Q: What does DFT (PBE) give for LiBr in P6₃/mmc (-2% (101̄0) biaxial strain)?
A: The total energy per atom referenced to zero strain is 3.104 meV atom⁻¹ and the mean biaxial stress (tension positive) is -1.185 GPa.